Computed values

Task: estimate the DFT (PBEsol) result for Al4Ga2N3As3 (Pmm2) (remark: without LO-TO splitting).
Answer: highest optical phonon frequency at Γ 616 cm^-1